B4 OZn was studied in DFT (r2SCAN), where its vibrations' share of the magnesium compound's zinc blende above its rock salt, at 1000 K equals -18 meV per formula unit and its vibrations' share of the host's rock salt above its zinc blende, at 1000 K equals -47 meV per formula unit.